Calculated properties

When Ag$_{8}$Te$_{2}$S (C2/m) is calculated with DFT (r2SCAN), the nearest neighbours (Ag–S) is 2.71 Å, the nearest neighbours (Ag–Ag) is 2.79 Å and the nearest neighbours (Ag–Te) is 2.84 Å.
We ran DFT (r2SCAN) on TaFePd14 (P4/mmm) and found that its nearest neighbours (Fe–Pd) is 2.71 Å, its nearest neighbours (Pd–Pd) is 2.71 Å and its nearest neighbours (Ta–Pd) is 2.71 Å.
When YPdF$_{5}$ (P-1) is calculated with DFT (r2SCAN), the nearest neighbours (Pd–F) is 1.97 Å and the nearest neighbours (Y–F) is 2.16 Å.
We ran DFT (r2SCAN) on stillwellite-type strontium borophosphate and found that its nearest neighbours (B–O) is 1.43 Å, its nearest neighbours (P–O) is 1.50 Å and its nearest neighbours (Sr–O) is 2.48 Å.
When C14H10CoN6O4 (Cc) is calculated with r²SCAN+rVV10, the nearest neighbours (N–H) is 1.03 Å, the nearest neighbours (C–H) is 1.08 Å, the nearest neighbours (C–O) is 1.25 Å, the nearest neighbours (N–N) is 1.30 Å, the nearest neighbours (C–N) is 1.36 Å and the nearest neighbours (Co–N) is 2.06 Å.
We ran DFT (r2SCAN) on SbP$_{2}$O$_{7}$ (P2$_{1}$/c) and found that its nearest neighbours (P–O) is 1.47 Å and its nearest neighbours (Sb–O) is 1.92 Å.
We ran DFT (r2SCAN) on Cu2Au6Sn (C2/m) and found that its nearest neighbours (Cu–Au) is 2.71 Å and its nearest neighbours (Au–Sn) is 2.80 Å.
When rubidium manganese tribromide (P6$_{3}$cm) is calculated with r²SCAN+U+rVV10, the nearest neighbours (Mn–Br) is 2.67 Å and the nearest neighbours (Rb–Br) is 3.51 Å.
When KCrO$_{3}$(IO$_{3}$) (P2$_{1}$/c) is calculated with r²SCAN+rVV10, the nearest neighbours (Cr–O) is 1.59 Å, the nearest neighbours (I–O) is 1.78 Å and the nearest neighbours (K–O) is 2.69 Å.
When EuPdAl$_{4}$Si$_{2}$ (P4/mmm) is calculated with DFT (r2SCAN), the nearest neighbours (Si–Si) is 2.33 Å, the nearest neighbours (Pd–Al) is 2.53 Å and the nearest neighbours (Eu–Si) is 3.22 Å.
We ran DFT (r2SCAN) on Ti$_{2}$MoSn (Cmcm) and found that its nearest neighbours (Ti–Mo) is 2.71 Å and its nearest neighbours (Ti–Sn) is 2.76 Å.
When Tl2PbHgCl4 (C2/m) is calculated with r²SCAN+rVV10, the nearest neighbours (Pb–Cl) is 2.86 Å, the nearest neighbours (Tl–Cl) is 3.06 Å and the nearest neighbours (Tl–Hg) is 3.33 Å.